HSE run on Fe2Co3Ga (space group C2/m) finished: formation energy per atom = -0.3 eV atom⁻¹
r²SCAN run on hafnium sulfide HfS2, chlorine replacing sulfur (Cl_S) in a sheet, 1 of 24 replaced finished: cell length a = 3.630 Å, thickness t measured between outermost atomic centres = 2.952 Å, average distance from the dopant site to its 3 nearest neighbors = 2.695 Å, per-atom area change ΔA/A0 = -0.482 %
r2SCANh run on KB2SbO6 (space group R-3, No. 148), neutral oxygen interstitial (O_i), simulation box of 40 atoms finished: computed max. energy gap near EF = 5.051 eV, computed electronic gap between occupied and empty levels = 5.051 eV
GW (G0W0@r2SCAN) run on Cu2HgSiS4 (space group Pmn2_1, No. 31) finished: computed max. energy gap near EF = 1.050 eV, computed electronic gap between occupied and empty levels = 1.050 eV
HSE run on CaMg2AsSb (space group P3m1, No. 156) finished: cell length a = 4.509 Å, lattice constant c = 7.346 Å, density = 3.663 g/cm3, average nearest-neighbor distance = 2.812 Å, shortest interatomic contact = 2.706 Å
MACE-MPA-0 (machine-learned potential) run on Co3Cu2Al2 (space group R3m), (11-20) surface, 5.2 Å film finished: E_surf = 1.5 J/m²
BEEF-vdW run on Hf3Pb (space group Pm-3m) finished: bulk modulus B0 = 105 GPa
HSE run on rubidium chromium iodide RbCrI3 (space group C2/m, No. 12), (1 0 0) surface plane, film thickness 6.8 Å (remark: doubtful: the cell's symmetry or starting geometry may have kept it from a lower structure) finished: ionization energy = 4.7 eV
mBEEF run on TiTaMo2 (space group P4mm), (110) surface, 6.7 Å film finished: computed bandgap = 0.0 eV
HSE12 run on YCo2BGe (space group I4mm, No. 107) finished: computed bandgap = 0.0 eV
PBEsol+DMFT run on intermetallic MgMn2Rh3 (space group P4/mmm, No. 123) finished: largest screened d-shell local moment in the paramagnetic phase = 3.793 μ_B, largest unscreened (instantaneous) d-shell local moment = 3.927 μ_B
MACE-MPA-0 (machine-learned potential) run on intermetallic ScNbPd14 (space group P4/mmm, No. 123), neutral palladium monovacancy (V_Pd) (site 1 of 5), 32-atom supercell, referenced to the pure elements finished: defect formation enthalpy ΔHf = 1.1 eV